Computed values

compound	space group	system	method	remark	result
α-tungsten monoboride	-	averaged over orientations, single crystal with fully diffuse surfaces	PBEsol + a Boltzmann size-effect model	not checked against measurements; its bulk resistivity comes from a calculation that missed its lab check	thin-film resistivity at 295 K (5 nm thick) 25.9 μΩ cm; thin-film resistivity at 295 K (10 nm thick) 20.7 μΩ cm; thin-film resistivity at 295 K (20 nm thick) 17.9 μΩ cm; thin-film resistivity at 295 K (50 nm thick) 16.4 μΩ cm
AlLuSi	Cmcm	(010) top surface, current in that plane and perpendicular to [100], single crystal with fully diffuse surfaces	r2SCAN + a Boltzmann size-effect model	not checked against measurements; its bulk resistivity comes from a calculation that missed its lab check	thin-film resistivity at 295 K (5 nm thick) 21.0 μΩ cm; thin-film resistivity at 295 K (10 nm thick) 17.6 μΩ cm; thin-film resistivity at 295 K (20 nm thick) 15.6 μΩ cm
Nb3B4	Immm	averaged over orientations, single crystal with fully diffuse surfaces	r2SCAN with spin–orbit coupling + a Boltzmann size-effect model	not checked against measurements; its bulk resistivity comes from a calculation that missed its lab check	thin-film resistivity at 295 K (5 nm thick) 20.1 μΩ cm; thin-film resistivity at 295 K (10 nm thick) 15.2 μΩ cm; thin-film resistivity at 295 K (20 nm thick) 12.5 μΩ cm; thin-film resistivity at 295 K (50 nm thick) 10.9 μΩ cm